We ran r2SCAN meta-GGA on BaPd4In6 (No. 121) and found that its reflectance dip wavelength is 700 nm and its reflectivity at the dip is 55 %.

We ran r2SCAN+rVV10 on Sr4As (No. 221) and found that its reflectance dip wavelength is 600 nm and its reflectivity at the dip is 31 %.

When Sr4MgIn (No. 123) is calculated with r2SCAN meta-GGA, the reflectance dip wavelength is 430 nm and the reflectivity at the dip is 38 %.

When Mg14ZrNi (No. 187) is calculated with r2SCAN meta-GGA, the reflectance dip wavelength is 460 nm and the reflectivity at the dip is 70 %.

When LiAcPt2Si2 (P-3m1) is calculated with r2SCAN meta-GGA, the reflectance dip wavelength is 700 nm and the reflectivity at the dip is 46 %.

When Cu2As (No. 129) is calculated with r2SCAN meta-GGA, the reflectance dip wavelength is 570 nm and the reflectivity at the dip is 24 %.

We ran r2SCAN meta-GGA on SrMgPd2Si2 (P-3m1) and found that its reflectance dip wavelength is 410 nm and its reflectivity at the dip is 27 %.

We ran r2SCAN meta-GGA on LaIr2SnSb (P4/nmm) and found that its reflectance dip wavelength is 580 nm and its reflectivity at the dip is 40 %.

When AgCu2AlSe4 (I-42m) is calculated with r2SCAN meta-GGA, the reflectance dip wavelength is 580 nm and the reflectivity at the dip is 3 %.

We ran r2SCAN meta-GGA on BaCaSn (No. 189) and found that its reflectance dip wavelength is 420 nm and its reflectivity at the dip is 38 %.

When ScRu2Sn2 (No. 59) is calculated with r2SCAN meta-GGA, the reflectance dip wavelength is 410 nm and the reflectivity at the dip is 41 %.

When La5AsS4 (No. 139) is calculated with r2SCAN+rVV10, the reflectance dip wavelength is 570 nm and the reflectivity at the dip is 15 %.